First-principles data

hexagonal Al2PtIrMg4 (P-6m2), at 4 GPa by optB88-vdW → calculated band gap 0.00 eV
rhombohedral AgLi2AsI6 (R-3), at 4 GPa by B3PW91 → calculated band gap 2.86 eV
rhombohedral WTl6O12 (R-3) by PBE0-1/3 → calculated band gap 2.72 eV
tetragonal Fe2Ba2OSe2Cl2 (I4/mmm) by LDA → calculated band gap 0.00 eV